First-principles data

PET-OMAD-S+D3(BJ) (machine-learned potential) gives MoS₈W₃ (#44) (-1.2% [001] uniaxial strain) an energy relative to the unstrained cell of 1.800 meV/atom and a uniaxial stress, positive in tension of -2.923 GPa.

PET-OMAD-S (machine-learned potential) predicts that Cd₂Zr (#139) (biaxially strained by +3% in the (001) plane) has an energy relative to the unstrained cell of 7.936 meV/atom and a mean in-plane stress, positive in tension of 1.978 GPa.

PET-OMAD-S (machine-learned potential) gives a nanosheet of Mo₂SeTe₃ (ε = +1% along the shortest lattice translation, zero transverse strain) an energy relative to the unstrained cell of 1.095 meV/atom and a uniaxial stress, positive in tension of 0.993 N/m.

PET-OMat-S+D3(BJ) (machine-learned potential) gives AlGaN₂ (#6) (biaxially strained by -1.5% in the (100) plane) an energy relative to the unstrained cell of 7.567 meV/atom and a mean in-plane stress, positive in tension of -9.311 GPa.

EAM (force field) gives AgCo₂Cu₂ (#12) (-2% [001] uniaxial strain) an energy relative to the unstrained cell of 0.691 meV/atom and a uniaxial stress, positive in tension of -0.836 GPa.

DFT-PBE predicts that Pb2ZrSnO6 (Pmm2) (+0.75% uniaxial strain along [100]) has an energy relative to the unstrained cell of 0.409 meV/atom and a uniaxial stress, positive in tension of 1.363 GPa.

DFT-PBEsol gives InO₃Sc (#194) (biaxially strained by +0.5% in the (0001) plane) an energy relative to the unstrained cell of 0.643 meV/atom and a mean in-plane stress, positive in tension of 1.792 GPa.

r2SCAN+D3(BJ) gives CGe₂O₂ (#119) (biaxially strained by +1% in the (001) plane) an energy relative to the unstrained cell of 2.134 meV/atom and a mean in-plane stress, positive in tension of 2.976 GPa.

DFT (r2SCAN) predicts that RuO2 (P42/mnm) (+2.4% biaxial strain in the (001) plane) (remark: doubtful) has an energy relative to the unstrained cell of 14.92 meV/atom.

PET-OMat-S (machine-learned potential) gives moissanite-6H (CSi) (biaxially strained by +1.2% in the (112̄0) plane) an energy relative to the unstrained cell of 4.833 meV/atom and a mean in-plane stress, positive in tension of 6.083 GPa.

SevenNet-0 (machine-learned potential) predicts that Fe₆GeSi (#123) ((001) biaxial strain, ε∥ = +2%, ε⊥ = 0) has an energy relative to the unstrained cell of 9.495 meV/atom and a mean in-plane stress, positive in tension of 6.247 GPa.

PET-OMAD-S (machine-learned potential) predicts that BaSe3 (P-421m) (+1.5% biaxial strain in the (001) plane) has an energy relative to the unstrained cell of 2.744 meV/atom and a mean in-plane stress, positive in tension of 1.059 GPa.

EAM (force field) gives C16 Zr2Ni (I4/mcm) (+1% biaxial strain in the (001) plane) an energy relative to the unstrained cell of 1.613 meV/atom and a mean in-plane stress, positive in tension of 1.433 GPa.

MACE-MPA-0 (machine-learned potential) gives full-Heusler AlCo₂Cr (biaxially strained by +1% in the (111) plane) an energy relative to the unstrained cell of 2.661 meV/atom and a mean in-plane stress, positive in tension of 3.609 GPa.

GFN1-xTB (tight binding) predicts that a nanosheet of Mo₂S₃Se (both in-plane lattice constants changed by +2.4%) has an energy relative to the unstrained cell of 11.34 meV/atom and a mean in-plane stress, positive in tension of 2.311 N/m.

DFT-PBE predicts that Cd₂Mg₂SeTe₃ (#38) (+2% [001] uniaxial strain, lateral dimensions fixed) has an energy relative to the unstrained cell of 1.821 meV/atom and a uniaxial stress, positive in tension of 0.915 GPa.

PET-MAD-S 1.6 (machine-learned potential) predicts that HfNb₂O₈Zr (#38) (biaxially strained by +2% in the (001) plane) has an energy relative to the unstrained cell of 15.28 meV/atom and a mean in-plane stress, positive in tension of 11.16 GPa.

CHGNet 0.3.0 (machine-learned potential) gives Cu₂Ni₂Ru (#12) (biaxially strained by -3% in the (100) plane) an energy relative to the unstrained cell of 17.32 meV/atom and a mean in-plane stress, positive in tension of -8.182 GPa.

PET-OMAD-S (machine-learned potential) gives Ba₂O₆SnTi (#38) (+1.5% [001] uniaxial strain, lateral dimensions fixed) an energy relative to the unstrained cell of 2.018 meV/atom and a uniaxial stress, positive in tension of 3.127 GPa.

DFT-PBEsol predicts that CSi₉ (#82) (+4.5% [100]/[001] shear strain) has an energy relative to the unstrained cell of 9.881 meV/atom and a shear stress of 4.001 GPa.

SevenNet-0 (machine-learned potential) gives ClCu₃S₃Te (#160) (biaxially strained by +1.6% in the (0001) plane) an energy relative to the unstrained cell of 0.933 meV/atom and a mean in-plane stress, positive in tension of 0.522 GPa.

DFT-PBEsol gives LuNbO₈Si₂ (#119) (biaxially strained by -3% in the (001) plane) (remark: doubtful) an energy relative to the unstrained cell of 26.75 meV/atom.

DFT-PBE predicts that As₂In₅Sb₃ (#119) (biaxially strained by -2.25% in the (001) plane) (remark: doubtful) has an energy relative to the unstrained cell of 6.600 meV/atom.

DFT (r2SCAN) gives NbTi3O8 (P2/m) (-1% biaxial strain in the (010) plane) an energy relative to the unstrained cell of 2.911 meV/atom and a mean in-plane stress, positive in tension of -3.984 GPa.

EAM (force field) predicts that Fe5Co3 (Im-3m) (-3% biaxial strain in the (111) plane) has an energy relative to the unstrained cell of 27.11 meV/atom and a mean in-plane stress, positive in tension of -13.15 GPa.

PET-MAD-S 1.6 (machine-learned potential) gives WC-type NbN (P-6m2) (-1% biaxial strain in the (0001) plane) an energy relative to the unstrained cell of 3.929 meV/atom and a mean in-plane stress, positive in tension of -5.809 GPa.

SevenNet-0 (machine-learned potential) gives CN₂Nb₄Si (#12) (biaxially strained by +3% in the (001) plane) an energy relative to the unstrained cell of 20.32 meV/atom and a mean in-plane stress, positive in tension of 8.233 GPa.

DFT (LDA) predicts that K2TaNbO6 (R3m) (-4.5% biaxial strain in the (11-20) plane, other dimensions held) has an energy relative to the unstrained cell of 91.41 meV/atom and a mean in-plane stress, positive in tension of -28.80 GPa.

MACE-MPA-0 (machine-learned potential) gives Ba₂O₉SrTi₃ (#38) (-2.25% [100] uniaxial strain) an energy relative to the unstrained cell of 3.959 meV/atom and a uniaxial stress, positive in tension of -4.220 GPa.

rigid-ion Morse (force field) gives O₆Si₂Zr (#21) (biaxially strained by +1.2% in the (001) plane) an energy relative to the unstrained cell of 1.321 meV/atom and a mean in-plane stress, positive in tension of 0.992 GPa.

PET-OMAD-S (machine-learned potential) predicts that AlAs₄Ga₃ (#25) (+2% [100] uniaxial strain) has an energy relative to the unstrained cell of 2.544 meV/atom and a uniaxial stress, positive in tension of 1.807 GPa.

PET-OMat-S (machine-learned potential) predicts that MoN₂W (#164) (biaxially strained by -1% in the (0001) plane) has an energy relative to the unstrained cell of 4.396 meV/atom and a mean in-plane stress, positive in tension of -7.114 GPa.